DFT results

* amorphous SiO<sub>2</sub> with 4.1 Si-CH<sub>3</sub> groups/nm², surface O atom (bonded to 2 Si, and to Hf of the adsorbate; 1.5 Å below the adsorbate-free surface's top heavy atom; one of 2 alike) beside intact adsorbed HfCl4, at a coverage of 0.69/nm²: r²SCAN on r²SCAN+rVV10 geometries (remark: one small patch, and a learned potential made the glass; at best metastable, as a reacted form is lower) Bader charge of O (ground state) -1.61 e, Bader charge of O (with the core hole, counting its charge) -0.93 e, range of the initial-state O 1s shifts over the like atoms (highest less lowest) 0.31 eV